IrFe4Zr5 in P4/mmm, no. 123
functional: r2SCAN
on-site magnetic moment m_Ir: -0.12 Bohr magnetons